Q: What does PET-MAD-S 1.6 (machine-learned potential) give for Au8CdCu5Zn2 in Cm, no. 8 (dopants on nearby sites)?
A: The pair interaction energy (negative = attractive) is -0.146 eV.

Task: estimate the DFT (LDA) result for Ge8SnSe7 in P1, no. 1 (far configuration) (remark: doubtful: it includes the strain energy of another functional's geometry).
Answer: pair interaction energy (negative = attractive) -0.400 eV

Task: estimate the DFT-HSE06 result for Be3Cd12As2Se13 in I-4 (far pair) (remark: doubtful: it includes the strain energy of another functional's geometry).
Answer: pair interaction energy (negative = attractive) -0.102 eV

Task: estimate the DFT (LDA) result for Sc8S4AsSe7 in C2 (close pair) (remark: doubtful: it includes the strain energy of another functional's geometry).
Answer: pair interaction energy (negative = attractive) -0.913 eV

Q: What does PET-OMAD-S (machine-learned potential) give for La6Pd9Au3Si2Sb10 in P2, no. 3 (far configuration)?
A: The pair interaction energy (negative = attractive) is -0.319 eV.

Q: What does PET-OMat-S+D3(BJ) (machine-learned potential) give for In7FeSe8 in P3m1, no. 156 (dopants on nearby sites)?
A: The pair interaction energy (negative = attractive) is 0.110 eV.

Task: estimate the r²SCAN+rVV10 result for Pb4Hf2Ti2SeO11 in P1, no. 1 (far configuration) (remark: doubtful: it includes the strain energy of another functional's geometry).
Answer: pair interaction energy (negative = attractive) 0.432 eV

Task: estimate the PBEsol+D3(BJ) result for MgAl11N8As4 in P3m1, no. 156 (middle pair) (remark: doubtful: it includes the strain energy of another functional's geometry).
Answer: pair interaction energy (negative = attractive) 0.416 eV

Task: estimate the r²SCAN+D3(BJ)-ATM result for Cs3Y3Zn3BiSe8 in P1, no. 1 (dopants on nearby sites) (remark: doubtful).
Answer: pair interaction energy (negative = attractive) -1.401 eV

Task: estimate the DFT-r2SCAN result for Ag11AuSn4 in Pm, no. 6 (far configuration).
Answer: pair interaction energy (negative = attractive) 0.033 eV

Task: estimate the DFT-r2SCAN result for Be7FeCu8 in Cmmm, no. 65 (middle pair) (remark: doubtful).
Answer: pair interaction energy (negative = attractive) -0.066 eV

Q: What does r²SCAN+D3(BJ)+SOC give for Mg3Zn18S9P2Te10 in Cm, no. 8 (far configuration) (remark: doubtful: it includes the strain energy of another functional's geometry)?
A: The pair interaction energy (negative = attractive) is 0.042 eV.

Q: What does TPSS give for Mg7PTe8 in Fmm2, no. 42 (dopants on nearby sites) (remark: doubtful: it includes the strain energy of another functional's geometry)?
A: The pair interaction energy (negative = attractive) is -0.985 eV.

Q: What does DFT (LDA) give for Ti3Sn12S15P2Se13 in Cm, no. 8 (dopants on nearby sites) (remark: doubtful: it includes the strain energy of another functional's geometry)?
A: The pair interaction energy (negative = attractive) is -0.344 eV.

Task: estimate the GFN1-xTB (tight binding) result for Ge6Si9Sb in P1, no. 1 (middle pair) (remark: doubtful: the cell, or its vacuum, may be too small for this result).
Answer: pair interaction energy (negative = attractive) 0.447 eV

Q: What does DFT-r2SCAN give for In7PdSb8 in P-4m2, no. 115 (far configuration) (remark: doubtful)?
A: The pair interaction energy (negative = attractive) is 0.018 eV.